Calculated properties

- Ga2LiGe2 [I-42d], pair: Ga Ge: a learned potential, in random cells that it relaxed and DFT didn't MLIP ordering energy (MLIP-relaxed cells, no DFT relaxation) 27 meV atom⁻¹
- Zn3MnO4 [I-42m], pair: Mn Zn: a learned potential, in random cells that it relaxed and DFT didn't MLIP ordering energy (MLIP-relaxed cells, no DFT relaxation) 0.0 meV atom⁻¹
- Li3Nb3MoRu4Ge4 [R3m], pair: Mo Nb: a learned potential, in random cells that it relaxed and DFT didn't MLIP ordering energy (MLIP-relaxed cells, no DFT relaxation) -2 meV atom⁻¹
- Sc2SiS [I41/amd], pair: S Si: a learned potential, in random cells that it relaxed and DFT didn't MLIP ordering energy (MLIP-relaxed cells, no DFT relaxation) 30 meV atom⁻¹
- ReTa4C4 [I4/m], pair: Re Ta: a learned potential, in random cells that it relaxed and DFT didn't MLIP ordering energy (MLIP-relaxed cells, no DFT relaxation) 97 meV atom⁻¹
- Cs2Cd5SnSe8 [C2/c], pair: Cd Sn: a learned potential, in random cells that it relaxed and DFT didn't MLIP ordering energy (MLIP-relaxed cells, no DFT relaxation) 78 meV atom⁻¹
- Ni3InGa2 [P6/mmm], pair: Ga In: a learned potential, in random cells that it relaxed and DFT didn't MLIP ordering energy (MLIP-relaxed cells, no DFT relaxation) 24 meV atom⁻¹
- LuNaF4 [P3], pair: Lu Na: a learned potential, in random cells that it relaxed and DFT didn't MLIP ordering energy (MLIP-relaxed cells, no DFT relaxation) 76 meV atom⁻¹
- Ca2AgBiTe4 [Cmmm], pair: Ag Ca: a learned potential, in random cells that it relaxed and DFT didn't MLIP ordering energy (MLIP-relaxed cells, no DFT relaxation) 49 meV atom⁻¹
- Lu3SiSe2 [Immm], pair: Se Si: a learned potential, in random cells that it relaxed and DFT didn't MLIP ordering energy (MLIP-relaxed cells, no DFT relaxation) 30 meV atom⁻¹
- LiNaB2C2 [P6_3/mmc], pair: Li Na: a learned potential, in random cells that it relaxed and DFT didn't MLIP ordering energy (MLIP-relaxed cells, no DFT relaxation) 32 meV atom⁻¹
- CsTi4Ge2Si2Te4 [Cmm2], pair: Ge Si: a learned potential, in random cells that it relaxed and DFT didn't MLIP ordering energy (MLIP-relaxed cells, no DFT relaxation) -1 meV atom⁻¹
- Ti2ScB4C [R-3m], pair: Sc Ti: a learned potential, in random cells that it relaxed and DFT didn't MLIP ordering energy (MLIP-relaxed cells, no DFT relaxation) 30 meV atom⁻¹